Computed values

Task: estimate the DD-RSH-CAM result for an O_Se center in zincblende zinc(II) selenide (F-43m, cubic).
Answer: minimum O–Zn interatomic distance in charge state 0 2.07 Å and O off-site displacement, q = 0 0.01 Å